The As$_\text{Sn}$ defect (site 2 of 4) in ordered Sn$_{0.5}$Ge$_{0.0625}$Si$_{0.4375}$ in P$\bar{4}$, #81 (1/16 substitution) was studied in r2SCAN, where its calculated gap between filled and empty levels equals 0.000 eV. The Cl$_\text{Se}$ defect (site 1 of 3) in ordered Cd$_{0.6}$Hg$_{0.4}$Se in Imm2, #44 (4% Cl doping) was studied in optB88-vdW, where its calculated gap between filled and empty levels equals 0.000 eV. Within r²SCAN+D3(BJ), CdO (cadmium monoxide) in R3m, #160 is found to have a calculated gap between filled and empty levels of 0.122 eV. Within HSE06, the Bi$_\text{Te}$ defect in Zn$_{2}$CdSTe$_{2}$ in C222, #21 (12.5% Bi doping) is found to have a calculated gap between filled and empty levels of 0.000 eV. VLi$_{2}$F$_{6}$ in P4$_{2}$/mnm, #136 was studied in PBE0, where its calculated gap between filled and empty levels equals 4.257 eV and its largest spin moment on one atom equals 0.838 μB. Within vdW-DF-cx, the P$_\text{O}$ defect in ilmenite-type lithium metaniobate in R$\bar{3}$, #148 (1/24 substitution) is found to have a calculated gap between filled and empty levels of 0.632 eV. Within HSE06, the Re$_\text{Pd}$ defect in orthorhombic palladium diselenide in Pbca, #61 (1/8 substitution) is found to have a calculated gap between filled and empty levels of 0.000 eV. The Sb$_\text{Te}$ defect in Mg$_{2}$TeCl$_{2}$ in R$\bar{3}$m, #166 (1/7 substitution) was studied in HSE06+D3(BJ), where its calculated gap between filled and empty levels equals 0.000 eV. A substitutional Re impurity at the Se site (site 1 of 2) in ε-indium monoselenide (1 out of 16) was studied in LDA, where its calculated gap between filled and empty levels equals 0.000 eV. The Si$_\text{Bi}$ defect (site 2 of 3) in nevskite (bismuth monoselenide) (16.7% Si doping) was studied in BEEF-vdW, where its calculated gap between filled and empty levels equals 0.000 eV. Within HSE06, NiSc$_{7}$Br$_{12}$ in R$\bar{3}$, #148 is found to have a calculated gap between filled and empty levels of 0.998 eV and a largest spin moment on one atom of 0.657 μB. Within HSE06, CaMgP in I4/mmm is found to have a calculated gap between filled and empty levels of 0.146 eV.